| Compound | Symmetry | Case | Method | Result |
|---|---|---|---|---|
| trigonal Ta2YbBa3O9 | P-3m1 | without spin polarization | r²SCANh | calculated least direct gap 0.53 eV; density 8.23 g/cm³ |
| Ni2MnTeO6 | R3 | - | r²SCAN+U | calculated least direct gap 1.82 eV |